DFT results

1. Nb$_{2}$VGa$_{3}$F$_{18}$ (niobium vanadium gallium fluoride) in P-1: r2SCAN meta-GGA (remark: doubtful: it includes the strain energy of another functional's geometry) energy of mixing from NbGaF6 and VGaF6 in the R-3 structure 142.5 meV/atom